Simulation summary

gadolinium- and gallium-doped Pca2_1 ZrO2 with the two dopants on 3.12% and 3.12% of the cation sites respectively and 1.56% of the O sites vacant for charge compensation, zero stress, one Zr30GdGaO63 special quasirandom structure (SQS)
functional: HSE06 hybrid DFT
remark: not checked against measurements
lattice constant a: 5.265 Å
lattice constant b: 5.068 Å
lattice constant c: 5.098 Å

an isolated pair of neutral Zn and W atoms, lowest electronic state found, relative to the separate atoms
functional: scalar-relativistic PBE0
remark: not checked against measurements
interaction energy (0.35 Å apart): 7792.3 eV
interaction energy (0.4 Å apart): 5254.3 eV
interaction energy (0.45 Å apart): 3674.4 eV
interaction energy (0.5 Å apart): 2638.3 eV
interaction energy (0.6 Å apart): 1405.8 eV
interaction energy (0.7 Å apart): 762.9 eV

a-InGaZnO4 (cooling rate 3 K/ps), O atom (bonded to 2 In, 1 Ga and 1 Zn; 3.01 Å from the defect) at an O vacancy (charge 0; the missing O was bonded to 2 In and 1 Ga; nearest metals Ga at 1.6 Å, In at 1.8 Å, In at 2.4 Å, Ga at 3.3 Å and Zn at 3.4 Å)
functional: LAK on r2SCAN geometries
remark: such values missed their lab check; a learned potential made the glass
quadrupole coupling C_Q of ¹⁷O: -2.70 MHz

4H-carborundum, boron–vacancy defect pair (B_Si–V_Si), at two h-type Si lattice sites, spin moment 1 μB in the 0 charge state and 0 μB in the -1 charge state
functional: HISS
remark: the same atoms are lower as another defect; may be a broken-symmetry spin state; the spin is unsure; such values missed their lab check
relaxation energy (charge 0, from the geometry of charge -1): 0.55 eV
Huang Rhys factor (charge 0, from the geometry of charge -1): 13
effective phonon energy (charge 0, along the 0/-1 configuration coordinate): 37 meV
relaxation energy (charge -1, from the geometry of charge 0): 0.92 eV
Huang Rhys factor (charge -1, from the geometry of charge 0): 15
effective phonon energy (charge -1, along the 0/-1 configuration coordinate): 60 meV

clean Mo(110), reaction Mo(C6H6)2 → C12H11Mo* + H* (by C-H scission), surface cell area 1.12 nm²
functional: rev-vdW-DF2//r2SCAN+rVV10
remark: r2SCAN+rVV10 missed its lab check on barriers; a structure isn't fully relaxed; crowded by its periodic images
transition-state energy (relative to the separated reactants): -2.93 eV

OH-terminated a-Al2O3 (7.2 groups/nm²) following O–H* + Mo[N(CH3)2]4(g) → O–Mo[N(CH3)2]3* + HN(CH3)2(g), reaction Mo(NMe2)3* + H2 → MoH(NMe2)2* + HNMe2, 1.11 nm² surface unit cell, gas-phase pressure of 10 Pa
functional: transition-state theory on optB88-vdW//r2SCAN+rVV10
remark: not checked against measurements; one patch of a glass that a learned potential made; the path was followed in a higher electronic state; the precursor's own reaction is doubtful; the slab has a lower form
Arrhenius activation energy of desorption of the gaseous product (250 °C): 1.42 eV
log10 of the rate constant of desorption of the gaseous product in s⁻¹ (250 °C): 4.8

N(CH3)3 adlayer on Al-terminated Al3Ti(110), supercell area of 1.4 nm²
functional: r2SCAN+rVV10//rev-vdW-DF2
remark: not checked against measurements; at best metastable in rev-vdW-DF2
mean adsorption energy per adsorbate (negative if bound) (2.9 per nm²): -0.83 eV

clean W(110), MoCl5 adsorbed on a full inhibitor layer of trichloro(propyl)silane (bound by Si(nPr)Cl3 → SiC3H7* + 3 Cl*; 1.3 per nm²), less one molecule per cell,, surface cell area 1.48 nm²
functional: transition-state theory on rev-vdW-DF2//r2SCAN+rVV10
remark: not checked against measurements; the inhibitors move aside, over an unknown barrier; with estimated vibrations
Arrhenius activation energy of molecular desorption (400 °C): 6.08 eV
log10 of the rate constant of molecular desorption in s⁻¹ (250 °C): -39.9
log10 of the rate constant of molecular desorption in s⁻¹ (400 °C): -26.8
log10 of the rate constant of molecular desorption in s⁻¹ (550 °C): -18.6

coherently strained Ir on Pt(100)
functional: r2SCAN+rVV10
biaxial misfit strain (positive if stretched) (against its own fcc (100)): 2.4 %

HCHO on Al-terminated γ-TiAl(110)
functional: RPBE//rev-vdW-DF2
remark: the same calculation in rev-vdW-DF2 missed its lab check on binding energies
harmonic free energy of adsorption at 10 Pa (200 °C): 0.10 eV
harmonic free energy of adsorption at 10 Pa (300 °C): 0.36 eV
harmonic free energy of adsorption at 10 Pa (400 °C): 0.62 eV

isolated neutral Nb–Tc diatomic system, lowest-energy state found, with respect to the isolated atoms
functional: scalar-relativistic CCSD(T)
remark: not checked against measurements; less sure, as one determinant describes the pair poorly
interaction energy (1.1 Å apart): 103.0 eV
interaction energy (1.2 Å apart): 58.81 eV
interaction energy (1.3 Å apart): 31.84 eV
interaction energy (1.4 Å apart): 15.34 eV
interaction energy (1.5 Å apart): 5.384 eV
interaction energy (1.6 Å apart): -0.209 eV

c-boron nitride, boron vacancy, charge -1, spin 1, about Cs symmetry, nucleus: N with 4 B at 1.56 to 1.58 Å, 2.44 Å from the atom with the most spin, mean of 2 alike
functional: HSE06 hybrid DFT
isotropic ¹⁴N hyperfine coupling a: 3.47 MHz
axial ¹⁴N hyperfine coupling b (A∥ = a + 2b): 1.19 MHz
quadrupole coupling eQVzz/h of ¹⁴N: 0.12 MHz
field-gradient asymmetry η: 0.11
net spin on the atom (in its Voronoi cell): 0.036 electrons
net s spin on the atom (in its PAW sphere): 0.003 electrons

reaction Co(tmeda)Cl2* → Co(CH3N(CH2)CH2CH2N(CH3)CH3)Cl2* + H* on Co/Si-terminated CoSi(100), tmeda: tetramethylethylenediamine
functional: rev-vdW-DF2
remark: this method puts whole depositions too far uphill
reaction energy (each species adsorbed separately): 0.44 eV

first transition state in the aqueous cleavage of the In-O bond of In(OH)2(H2O)-OSn(OH)3 (a cluster model of an oxide of In, Ga, Zn or Sn, such as IGZO or ITO) by HF2⁻, 3 further explicit waters, etchant at 1 mol/L, a path on which the metal first binds the new group; at this point: In-F forms
functional: B3LYP-D4/C-PCM
In-O distance (bond to the leaving group): 2.195 Å
magnitude of the imaginary frequency: 101 cm-1
In-F distance (forming bond): 2.830 Å
angle between the forming bond and the bond to the leaving group: 126 degrees

anatase-phase TiO2 with 2 Ga substituted for Ti and 1 O atom removed in a cell of 24 formula units, relaxed to zero stress, lowest-energy configuration sampled
functional: DFT-LDA
remark: the same calculation in r2SCAN+rVV10 missed its lab check; these methods wrongly put other TiO2 phases below rutile
energy relative to the rutile phase: -20.2 meV per formula unit

gold (Au) in #225, substitutional vanadium impurity
functional: PBEsol + defect scattering theory
remark: may not be converged with the cell's size; spin-orbit coupling would change it
residual resistivity in the dilute limit: 9.91 μΩ cm per at.%

reaction C2H2* → 2 CH* on Mo/Si-terminated tetragonal MoSi2(110)
functional: RPBE//rev-vdW-DF2
remark: not checked against measurements
reaction energy (each species adsorbed separately): -0.66 eV

silicon carbodiimide nitride (Si2CN4) in #41, germanium substitutional on silicon
functional: HSE06 hybrid DFT
remark: this charge state isn't settled
distance from the Ge atom to its nearest neighbour, N (charge 0): 1.80 Å
displacement of the Ge atom from the lattice site (charge 0): 0.07 Å
distance from the Ge atom to its nearest neighbour, N (charge -2): 2.00 Å
displacement of the Ge atom from the lattice site (charge -2): 0.54 Å

amorphous SiO2 with 4.1 OH per nm², reaction [C4H9O3P]H* + Hf(NEtMe)4 → [C4H9O3P]Hf(NEtMe)3* + HNEtMe (Hf(NEtMe)4 = tetrakis(ethylmethylamido)hafnium) at a full inhibitor layer of butylphosphonic acid (bound by BuPO3H2 + OH* → PC4H10O3* + H2O; 3.4 per nm²), less one molecule per cell,, 1.45 nm² cell, gas at 10 Pa
functional: transition-state theory on rev-vdW-DF2//r2SCAN+rVV10
remark: not checked against measurements; a chelated product may be lower; an upper limit; one patch of a glass that a learned potential made; the slab has a lower form; with estimated vibrations
log10 of the net rate per site in s⁻¹, ignoring competing reactions (150 °C): 4.1
log10 of the net rate per site in s⁻¹, ignoring competing reactions (250 °C): 4.1
log10 of the net rate per site in s⁻¹, ignoring competing reactions (350 °C): 4.0

interstitial O in amorphous In-Ga-Zn-O with an In:Ga:Zn atomic ratio of 1:4:1, at a site where it rests at charge 0 as a peroxide ion, with O bonded to In at 2.17 Å, In at 2.23 Å, and O bonded to Ga at 1.93 Å, Ga at 2.02 Å
functional: HISS
remark: a learned potential made the glass; not checked against measurements, and a related check on crystals missed; one site in one model
transition level below conduction band (0/-2): 1.55 eV
transition level above valence band (0/-2): 2.27 eV

methyl-terminated OSG (SiCOH) with Me/Si ≈ 0.33 (Si30C10O55H30 cell), one N2 molecule, deepest energy well in a single cell, centered 3.24 Å from the closest atom of the undisturbed matrix, with a closest contact of 2.99 Å between N and H
functional: r2SCAN+rVV10
remark: not checked against measurements; the glass is a bond-switching model
solution energy (from the free gas, negative if bound): -0.27 eV
zero-point correction to the solution energy: 0.02 eV

RuAl in Pm-3m, Li migration by the vacancy mechanism, on Al's site, paired with a vacancy of Al, rich limits set by the pure elements or spontaneous vacancies, ignoring other compounds
functional: RPBE on r2SCAN geometries
remark: the same calculation in r2SCAN missed its lab check; a structure wasn't relaxed in its final electronic state; an upper bound; the vacancy wasn't relaxed in its final electronic state; diffusion in real samples may be far faster
activation energy of diffusion with equilibrium vacancies (Ru-rich): 5.01 eV
activation energy of diffusion with equilibrium vacancies (Al-rich): 6.27 eV

orthorhombic Pca2₁ ZrO2, +2% biaxially strained (111) film, homogeneous polarization reversal by polar/spacer layer interchange
functional: r2SCAN+rVV10
mean travel of the anions relative to the cations: 0.527 Å
effective charge of an anion over its travel: -1.96 e

amorphous InGaO_x (In/Ga = 1/1), In atom (bonded to 6 O; 3.02 Å from the defect) at interstitial H (charge +1; as a hydroxyl; nearest metals Ga at 2.5 Å, Ga at 2.6 Å, In at 2.7 Å, In at 3.0 Å and In at 3.0 Å)
functional: LAK on r2SCAN geometries
remark: such values missed their lab check, which had only other elements; a learned potential made the glass
quadrupole coupling C_Q of ¹¹⁵In: 329 MHz

rutile TiO2 with 2 La for Ti and 1 O vacancy in 8 formula units, lowest arrangement found, (001) film at -2% biaxial strain, space group P1, the ideal rutile cell's axes a ≤ b, single domain at 0 K and fixed strain
functional: DFT (PBEsol)
remark: the same calculation in r2SCAN+rVV10 missed its lab check; the rutile cell is partly reconstructed; undoped rutile TiO2 comes out much too soft
lowest principal static permittivity: 14.6
middle principal static permittivity: 27.3
highest principal static permittivity: 28.3

wurtzite-type Al0.67Sc0.33N with magnesium substituted on 8.33% and silicon on 8.33% of the cation sites, zero stress, one Al24Sc16Si4Mg4N48 special quasirandom structure (SQS)
functional: r2SCAN+rVV10
effective coordination number of Al: 3.9
mean bond length of Al: 1.903 Å
effective coordination number of Sc: 3.9
mean bond length of Sc: 2.072 Å
effective coordination number of Si: 3.9
mean bond length of Si: 1.785 Å

gaseous Ir(allyl)(CO)3, name: (allyl)tricarbonyliridium
functional: r2SCAN-D4//ωB97X-D3(BJ)
remark: not checked against measurements
vertical ionization energy: 8.21 eV
adiabatic ionization energy: 7.69 eV
adiabatic electron affinity (the anion is rearranged): 0.93 eV
anion vertical detachment energy (the anion is rearranged): 1.67 eV

Co segregated at the Σ7 (21-30)[0001] symmetric tilt grain boundary in hcp Ru, solute concentration at the boundary of 1 atom/0.61 nm²
functional: r2SCAN meta-GGA
remark: this method missed its lab check
segregation energy from a substitutional site in bulk Ru (negative if bound) (most stable site): -0.58 eV

osmium (Os) in #194, freestanding (11-20) thin film (t = 1.1 nm), 8 monolayers, 300 K, transport along [0001]
functional: PBEsol + non-self-consistent spin-orbit coupling on rescaled r2SCAN geometries
remark: not checked against measurements; the relaxation wasn't fully converged; functionals differ widely on its moments
ballistic conductance per width (Fermi level shifted by -0.2 eV): 10.9 G₀/nm
ballistic conductance per width (Fermi level shifted by -0.1 eV): 10.1 G₀/nm
ballistic conductance per width (Fermi level shifted by +0.1 eV): 10.4 G₀/nm
ballistic conductance per width (Fermi level shifted by +0.2 eV): 11.0 G₀/nm

a-In2O3, O atom (bonded to 4 In at 2.15 to 2.60 Å), non-defective cell, melt-quench realization 1
functional: r2SCAN meta-GGA
remark: such values missed their lab check; a learned potential made the glass
quadrupole coupling C_Q of ¹⁷O: 3.40 MHz
field-gradient asymmetry η: 0.75

Li2Sb in #190, structure optimized with r2SCAN
functional: HSE06 + Boltzmann transport with a constant mean free path
remark: not checked against measurements; this method found a gap on its coarse mesh, which may be false
transverse orbital magnetoresistance Δρ/ρ (averaged over three axes, with field times mean free path at 100 T nm): 0.63 %
transverse orbital magnetoresistance Δρ/ρ (averaged over three axes, with field times mean free path at 1000 T nm): 31 %
longitudinal orbital magnetoresistance Δρ/ρ (averaged over three axes, with field times mean free path at 100 T nm): 0.47 %
longitudinal orbital magnetoresistance Δρ/ρ (averaged over three axes, with field times mean free path at 1000 T nm): 21 %

gaseous MoH2F3⁺, triplet, rearranged, cation of: trifluorodihydridomolybdenum
functional: ωB97X-D3(BJ)
zero-point energy: 0.594 eV
lowest harmonic wavenumber: 94 cm-1
highest harmonic wavenumber: 3814 cm-1